DFT results

At the DFT-HSE06 level, an As–F defect pair (As(Si)–Fᵢ) in c-Si (charge +1, spin 1/2, about Cs symmetry, nucleus: Si with 4 Si at 2.35 to 2.36 Å, 4.4 Å from the atom with the most spin) (remark: this charge is never the stable one; probably depends on the cell's size; the isotropic part lacks core polarization) shows a ²⁹Si a_iso of -22.4 MHz and an anisotropic ²⁹Si hyperfine constant b (A∥ = a + 2b) of -0.21 MHz.
At the r2SCAN on HSE06 geometries level, a Ge–vacancy defect pair (Ge(Si)–V(C)) in 4H-SiC (4H polytype, charge +1, spin 1/2, on the hexagonal site of Si and the quasi-cubic site of C, about Cs symmetry, nucleus: Si with 3 C at 1.85 to 1.90 Å, with the most spin, mean of 2 alike) (remark: the isotropic part lacks core polarization) shows a ²⁹Si a_iso of -148 MHz and an anisotropic ²⁹Si hyperfine constant b (A∥ = a + 2b) of -18.1 MHz.
At the PBEsol on HSE06 geometries level, O on N's site next to P on Si's site in β-Si3N4 [P63/m] (charge +1, spin 1/2, on the N site with 3 Si at a mean 1.73 Å, about Cs symmetry, nucleus: Si with 4 N at 1.71 to 1.79 Å, 2.76 Å from the atom with the most spin, mean of 2 alike) (remark: this charge is never the stable one; the isotropic part lacks core polarization) shows a ²⁹Si a_iso of -6.08 MHz and an anisotropic ²⁹Si hyperfine constant b (A∥ = a + 2b) of -1.35 MHz.
At the DFT-HSE06 level, N on O's site next to interstitial H in α-quartz SiO2 [P3221] (charge -1, spin 1/2, about C1 symmetry, nucleus: Si with 4 O at 1.59 to 1.62 Å, 3.85 Å from the atom with the most spin) (remark: this charge is never the stable one; the isotropic part lacks core polarization) shows a ²⁹Si a_iso of -54.4 MHz and an anisotropic ²⁹Si hyperfine constant b (A∥ = a + 2b) of -2.23 MHz.